First-principles data

DFT (r2SCAN) gives a neutral vacant Si site (next to 2 Ni, 4 Pt and 4 Si) in PtNiSi₂ in Pm (24-atom cell, from the pure elements) a formation energy of 0.63 eV.
TPSS gives Sn on the In site (site 6 of 6) in In₆N₅P in P3m1 (16.7% Sn) a density of states within about 0.4 eV of the Fermi level of 0.152 states/eV per atom.
DFT (LDA) predicts that Pd in Fm3̄m has a Poisson's ratio (Hill average) of 0.392, a longitudinal speed of sound in a polycrystal of 4.943 km/s, a transverse speed of sound in a polycrystal of 2.084 km/s and an elastic Debye temperature of 290.5 K. In the lab, it shows a Poisson's ratio of 0.39 (fcc, 298 K, annealed), a longitudinal speed of sound of 4540 m/s, or 4.54 km/s (fcc, 293 K), a transverse speed of sound of 1900 m/s, or 1.9 km/s (fcc) and a Debye temperature of 275 K (fcc, 298 K, calorimetric).
DFT-PBE predicts that the (101̄1) face of Au₄Cu in R3̄m (7.6 Å film) has a work function of 5.04 eV.